amorphous ternary oxide containing gallium and zinc in a mole ratio of 1 to 2, Zn atom (bonded to 4 O; 2.83 Å from the defect) at interstitial H (charge -1; as a hydroxyl; nearest metals Ga at 2.4 Å, Ga at 2.6 Å, Zn at 2.6 Å, Zn at 2.8 Å and Zn at 3.0 Å)
functional: HSE06 on r2SCAN geometries
remark: such values missed their lab check; a learned potential made the glass; metals trap two of the electrons, and in HSE06 such forms are almost never as stable as charge +1
⁶⁷Zn quadrupole coupling C_Q (eQV_zz/h): -17.4 MHz

amorphous Ga-Zn oxide (Ga:Zn = 1:5), Zn atom (bonded to 4 O; 3.90 Å from the defect) at an O vacancy (charge +2; the missing O was bonded to 4 Zn; nearest metals Zn at 2.1 Å, Zn at 2.6 Å, Zn at 2.7 Å, Zn at 2.8 Å and Zn at 3.4 Å)
functional: DFT (r2SCAN)
remark: such values missed their lab check; a learned potential made the glass; the sign means little, as η is near 1
⁶⁷Zn quadrupole coupling C_Q (eQV_zz/h): -23.4 MHz
quadrupole asymmetry parameter η: 0.98